First-principles data

Within r2SCAN, U2Mn2C3 (No. 12) is found to have a resistivity–mean free path product along the worst axis of 62.1 ×10⁻¹⁶ Ω m².
Cs2CrCl5 (No. 123) was studied in r2SCAN+U+rVV10 shifted to the HSE06 gap, where its n_⊥c (λ = 589 nm) equals 1.76 and its refractive index at 589 nm for light polarized along c equals 1.78.
Within r2SCAN, NiPt3Cu2 (No. 123) is found to have an E_f of -0.15 eV per atom.
Na3UV2S6 (No. 12) was studied in HSE06, where its theoretical direct gap E_g^dir equals 1.54 eV.
Ti3Al5 (No. 47) was studied in r2SCAN, where its volume-specific absorption cross-section σ_abs/V of a small sphere in H₂O (400–700 nm) equals 15 μm²/μm³ and its volume-specific absorption cross-section σ_abs/V of a small sphere in H₂O (700–1350 nm) equals 5.1 μm²/μm³.
Na3InCr2S6 (No. 12) was studied in r2SCAN, where its In atomic magnetic moment μ(In) equals 0.03 Bohr magnetons and its Cr atomic magnetic moment μ(Cr) equals 2.82 Bohr magnetons.
Within r2SCAN, Ti2Fe2Co2InAl (No. 115) is found to have a spectral position of the reflectivity minimum of 650 nm and a reflectance at the local minimum of the reflection spectrum of 44 %.
BaTi8O16 (No. 2) was studied in r2SCAN+U, where its 5p-projected electron count per Ba site in the occupied bands equals 5.9, its normalized first moment of the occupied Ba 5p projected density of states about the VBM equals -13.40 eV, its 3d-projected electron count per Ti site in the occupied bands equals 1.9, its normalized first moment of the occupied Ti 3d projected density of states about the VBM equals -5.49 eV, its 2p-projected electron count per O site in the occupied bands equals 4.9 and its normalized first moment of the occupied O 2p projected density of states about the VBM equals -5.00 eV.